Simulation summary

At the DFT-r2SCAN level, Ba2TmAg5S6 (space group C2/m) shows a b-axis hole mass m_h,b of 0.61 m_e, a hole effective mass m_h* at 23° from [001] of 1.3 m_e and a m_h* at 13° from [101] of 2.6 m_e.
According to r²SCAN+rVV10, Ba3Tl4Sb4 (space group Immm) has a reflectivity (450 nm) of 50 %, a reflectivity (550 nm) of 49 %, a reflectivity (633 nm) of 52 % and a reflectivity (650 nm) of 51 %.
At the r²SCAN+rVV10 level, C14H20N6O8S2Zn (space group P-1) shows a mean Bader charge on zinc atoms of 1.41 e, a mean Bader charge on carbon atoms of 0.43 e, a mean Bader charge on oxygen atoms of -1.23 e, a mean Bader charge on nitrogen atoms of -0.97 e, a mean Bader charge on hydrogen atoms of 0.41 e and a mean Bader charge on sulfur atoms of -0.02 e.
According to DFT-r2SCAN, Hf6Zn5Ga (space group Immm) has a ΔE_f of -0.26 eV atom⁻¹.
At the DFT-r2SCAN level, TaGe2 (space group I4/mmm) shows an average Bader volume of Ta of 14.9 Å3 and an average Bader volume of Ge of 16.7 Å3.
At the r²SCAN+rVV10 level, Ag4GaTe5 (space group I4/m) shows a centroid of the occupied Te 5s PDOS (E_F = 0) of -11.37 eV, a 5p-projected electron count per Te site in the occupied bands of 4.4 and a centroid of the occupied Te 5p PDOS (E_F = 0) of -2.91 eV.
At the DFT-r2SCAN level, ZrMnCu4 (space group F-43m) shows a 4d-projected local density of states at the Fermi level per eV per zirconium atom of 1.31, a 3d-projected local density of states at the Fermi level per eV per manganese atom of 0.63 and a 3d-projected local density of states at the Fermi level per eV per copper atom of 0.17.
At the DFT-r2SCAN level, CaCu12 (space group I4/mmm) shows an ω_p of 5.70 eV, an rms Fermi velocity ⟨v_F²⟩^(1/2) of 7.31 ×10⁵ m/s, a product of resistivity and mean free path of 11.9 ×10⁻¹⁶ Ω m², an ω_p,min of 4.95 eV, a plasma frequency along the direction where it is highest of 6.05 eV and a resistivity × MFP along the best axis of 11.0 ×10⁻¹⁶ Ω m².
According to DFT-r2SCAN, Mg3Ga4Al2 (space group C2/m) has an imaginary part of the interband dielectric function at 0.5 eV of 41, an imaginary part of the interband dielectric function at 0.75 eV of 39, an imaginary part of the interband dielectric function at 1 eV of 38, an imaginary part of the interband dielectric function at 1.25 eV of 37, an imaginary part of the interband dielectric function at 1.5 eV of 30 and an imaginary part of the interband dielectric function at 2 eV of 39.
According to r²SCAN+rVV10, CsRe3Se4Br2 (space group P2_1/c) has a 5p-projected electron count per Cs site in the occupied bands of 6.0, a mean energy of the filled cesium 5p states measured from the valence band edge of -7.78 eV, a 5d-projected electron count per Re site in the occupied bands of 5.6, a mean energy of the filled rhenium 5d states measured from the valence band edge of -2.97 eV, a 4p-projected electron count per Se site in the occupied bands of 4.4 and a mean energy of the filled selenium 4p states measured from the valence band edge of -2.88 eV.
According to r²SCAN with spin–orbit coupling, K3PbIn3Br8 (space group R-3m) has a valence-band spin splitting of 0.00 meV, a valence-band spin-splitting constant of 0.00 eV Å, a spin-splitting energy ΔE (CB) of 0.00 meV and a spin-splitting coefficient α for conduction electrons of 0.00 eV Å.
At the r²SCAN+rVV10 level, PaI2Br (space group Imm2) shows a cell volume per atom of 37.5 Å3/atom.
According to DFT-r2SCAN, monoclinic Cu2SiS3 (space group Cc) has an electric field gradient (EFG) V_zz at silicon nuclei of -3.76 ×10²¹ V/m² and a (V_xx − V_yy)/V_zz at the Si site of 0.45.
According to DFT-r2SCAN, Ag7PaSe6 (space group R3) has an average Bader volume of Ag of 19.6 Å3, an average Bader volume of Pa of 19.9 Å3 and an average Bader volume of Se of 29.6 Å3.
According to DFT-r2SCAN, Ti3VS6 (space group R-3) has a 3d-projected local density of states at the Fermi level per eV per titanium atom of 1.08, a 3d-projected local density of states at the Fermi level per eV per vanadium atom of 0.45 and a 3p-projected local density of states at the Fermi level per eV per sulfur atom of 0.090.
According to DFT-r2SCAN, Ca2Zn10Al (space group Pnnm) has a shortest Zn–Zn distance of 2.30 angstrom, a nearest-neighbour Zn–Al distance of 2.41 angstrom and a nearest-neighbour Ca–Zn distance of 2.98 angstrom.
According to DFT-r2SCAN, CaPdAuSn (space group F-43m) has a Fermi-level density of states of 0.38 per eV per atom.
According to DFT-r2SCAN, La5Ga2 (space group Ibam) has a ΔE_f of -0.39 eV atom⁻¹.
According to r²SCAN+rVV10, Ba4Ge3S9Cl2 (space group P6_3) has a computed VBM–CBM gap of 3.05 eV. Experiment gives Ba4Ge3S9Cl2 (P63) a band gap of 2.91 eV (hexagonal).
According to DFT-r2SCAN, NpIr2B2C (space group I4/mmm) has an absolute value of the spin moment μ_S at the Np site (SOC included) of 3.12 μ_B and a net spin magnetisation including spin-orbit coupling of 3.26 μB per formula unit.
At the r²SCAN+rVV10 level, C6H4Cl4GaNSTe (space group P-1) shows a m_h* at 7° from [011] of 1.2 m_e and a m_h at 7° to the (100) plane normal of 1.4 m_e.
At the DFT-HSE06 level, CsRb3Cu2As2 (space group Pm) shows a computed min. direct gap of 1.63 eV and a computed E_g^SOC of 1.62 eV.
At the DFT-r2SCAN level, LiBaEuO3 (space group Cmcm) shows an electric field gradient (EFG) V_zz at lithium nuclei of -0.087 ×10²¹ V/m², a (V_xx − V_yy)/V_zz at the Li site of 0.35, a Li quadrupolar coupling magnitude of 0.084 MHz, a Li NQR frequency ν_NQR (highest line) of 0.043 MHz, an electric field gradient (EFG) V_zz at barium nuclei of -4.33 ×10²¹ V/m² and a (V_xx − V_yy)/V_zz at the Ba site of 0.09.
At the DFT-r2SCAN level, Ba4Cu3Ag (space group Pmm2) shows an ω_p of 3.09 eV, an rms Fermi velocity ⟨v_F²⟩^(1/2) of 4.15 ×10⁵ m/s, a product of resistivity and mean free path of 23.2 ×10⁻¹⁶ Ω m², an ω_p,min of 2.64 eV, a plasma frequency along the direction where it is highest of 3.50 eV and a resistivity × MFP along the best axis of 19.2 ×10⁻¹⁶ Ω m².
According to DFT-r2SCAN, Sr2AgGeSi2 (space group Fmmm) has an imaginary part of the interband dielectric function at 0.5 eV of 7.1, an imaginary part of the interband dielectric function at 0.75 eV of 11, an imaginary part of the interband dielectric function at 1 eV of 19, an imaginary part of the interband dielectric function at 1.25 eV of 11, an imaginary part of the interband dielectric function at 1.5 eV of 8.9 and an imaginary part of the interband dielectric function at 2 eV of 14.
According to r²SCAN+rVV10, C8H6AgN3 (space group P2_1/c) has a cell volume per atom of 10.0 Å3/atom.
According to DFT-r2SCAN, Y2CuAg (space group P4/mmm) has a ρ × λ (worst axis) of 12.8 ×10⁻¹⁶ Ω m².
According to DFT-r2SCAN, Yb3Rh4Ge13 (space group Pm-3n) has a computed VBM–CBM gap of 0.00 eV.
According to DFT-r2SCAN, Sc12Pd6Bi (space group Im-3) has an absorption cross section per unit volume of a small sphere in water from 400 to 700 nm of 20 μm²/μm³ and an absorption cross section per unit volume of a small sphere in water from 700 to 1350 nm of 5.3 μm²/μm³.
According to DFT-r2SCAN, K4AuO4 (space group I4/m) has an electric field gradient (EFG) V_zz at potassium nuclei of 3.23 ×10²¹ V/m², a (V_xx − V_yy)/V_zz at the K site of 0.45, a K quadrupolar coupling magnitude of 4.71 MHz, a K NQR frequency ν_NQR (highest line) of 2.43 MHz, an electric field gradient (EFG) V_zz at oxygen nuclei of 12.7 ×10²¹ V/m² and a (V_xx − V_yy)/V_zz at the O site of 0.31.
According to r²SCAN+rVV10, K4Ce3TiS8 (space group R-3m) has an energy offset ΔE to the next same-spin valence band of 0.00 eV and an energy spacing ΔE between the α- and β-spin valence-band tops of 2.01 eV.
According to r²SCAN+rVV10, Sr4AuN2 (space group Cmcm) has a ρ × λ (worst axis) of 145 ×10⁻¹⁶ Ω m².